Formula, Symmetry, System, Method, Remark, Surface energy [J/m2]
RuNi8(110), "I4/mmm, no. 139", 10.5 Å film, PET-OMat-S (machine-learned potential), -, 2.3
In3Te, Pnma, "(001) surface, 16.1 Å film", HSE, doubtful: it includes the strain energy of another functional's geometry, 0.2
Zr4NiS8(100), "C2/m, no. 12", 8.4 Å film, HSE, doubtful: it includes the strain energy of another functional's geometry, 1.4
Ag5Al6(100), "C2/m, no. 12", 9.3 Å film, GGA-PBEsol, -, 1.0
CoPt3, Pm-3m, "(111) surface, 8.8 Å film", PET-OMat-S (machine-learned potential), -, 1.6
Ca3Ga4Si2, C2/m, "(110) surface, 7.8 Å film", LDA, doubtful: it includes the strain energy of another functional's geometry, 1.2
TiMn2Ga5, I4/mmm, "(100) surface, 7.6 Å film", GGA-PBEsol, -, 1.6
BaGa2Ge2(100), "I4/mmm, no. 139", 17.8 Å film, WC, doubtful: it includes the strain energy of another functional's geometry, 0.6
Mg4CuZn(100), "I422, no. 97", 16.4 Å film, mBEEF, doubtful: it includes the strain energy of another functional's geometry, 1.0
MgAg2TiS4(100), "I-4, no. 82", 11.3 Å film, PET-OMAD-S (machine-learned potential), -, 0.5
PdBiAs(001), "P213, no. 198", 6.3 Å film, GGA-PBEsol, -, 0.6
HfZn2Ga2, Cmcm, "(001) surface, 7.7 Å film", r²SCAN, -, 1.6
Ni4Au2Sn7(100), "C2/m, no. 12", 6.6 Å film, r²SCAN, -, 0.9
Ca2Mg4Zn(0001), "R-3m, no. 166", 7.4 Å film, r²SCAN, -, 0.7
CrWCN(11-20), "P3m1, no. 156", 5.6 Å film, r²SCAN, doubtful: it includes the strain energy of another functional's geometry, 3.2
La3Y2(10-11), "R-3m, no. 166", 9.3 Å film, HSE, doubtful: it includes the strain energy of another functional's geometry, 1.0